Calculated properties

YScIn2N4 (Pmm2); GGA-PBEsol; formation enthalpy -0.89 eV atom⁻¹
1T-SnSSe, 2D sheet, 1 layer; DFT-LDA; formation enthalpy -0.38 eV atom⁻¹
LaMn2Ir2As12 (C2/m); PET-OMat-S (machine-learned potential); formation enthalpy -0.45 eV atom⁻¹
HfSeTe (P3m1), 2D sheet, 1 layer; MS2 (remark: doubtful: it includes the strain energy of another functional's geometry); formation enthalpy -1.09 eV atom⁻¹
CuMg2GaS4 (I-42m); SevenNet-0 (machine-learned potential); formation enthalpy -0.98 eV atom⁻¹
WMoGe2Si2 (Amm2); revPBE (remark: doubtful: it includes the strain energy of another functional's geometry); formation enthalpy -0.17 eV atom⁻¹
RhCuAl2 (C2/m); GGA-PBEsol; formation enthalpy -0.45 eV atom⁻¹
Sn3Ge5 (R3); optB86b-vdW (remark: doubtful: it includes the strain energy of another functional's geometry); formation enthalpy 0.14 eV atom⁻¹
Y2ScIn3N6 (Pm); GGA-PBE; formation enthalpy -0.70 eV atom⁻¹
Nb8FeCoSi2 (P422); GGA-PBE; formation enthalpy -0.34 eV atom⁻¹
ZnNiTe2 (P-3m1); r²SCAN (remark: doubtful: it includes the strain energy of another functional's geometry); formation enthalpy -0.08 eV atom⁻¹
FeSbAs (Pmn21); GGA-PBEsol; formation enthalpy -0.20 eV atom⁻¹
Hf3ZrCN3 (R3m); PET-OMAD-S (machine-learned potential); formation enthalpy -1.76 eV atom⁻¹
WMoSe4 (Pmma); PBE+D3(BJ); formation enthalpy -0.62 eV atom⁻¹
SnGe3S2Se6, sheet; PET-MAD-S 1.6 (machine-learned potential); formation enthalpy -0.21 eV atom⁻¹
ZrPtSiGe (Pmm2); MACE-MPA-0 (machine-learned potential); formation enthalpy -0.64 eV atom⁻¹
scheelite-type ZrSiO4; GGA-PBE; formation enthalpy -3.05 eV atom⁻¹; vs expt.: ZrSiO4 (zircon, I41/amd): formation enthalpy = -2033.4 kJ/mol (298 K)
GeSb2Se4 (R3m); AM05 (remark: doubtful: it includes the strain energy of another functional's geometry); formation enthalpy -0.27 eV atom⁻¹
Co2Ta3Nb3S12 (P321); RPBE (remark: doubtful: it includes the strain energy of another functional's geometry); formation enthalpy -0.87 eV atom⁻¹
In3Se2S (Cm), sheet, 1 layer; PET-OMat-S (machine-learned potential) (remark: doubtful: it includes the strain energy of another functional's geometry); formation enthalpy -0.52 eV atom⁻¹
hexagonal La2O3 (P-3m1); GGA-PBEsol; formation enthalpy -3.49 eV atom⁻¹; vs expt.: formation enthalpy = -447.3 kcal/mol
GaAlAsP (I212121); r²SCAN; formation enthalpy -0.59 eV atom⁻¹
Mg2HfSiAs4 (I-4); GGA-PBEsol; formation enthalpy -0.32 eV atom⁻¹
Co2Br5Cl (Amm2); DFT-LDA (remark: doubtful: it includes the strain energy of another functional's geometry); formation enthalpy -0.69 eV atom⁻¹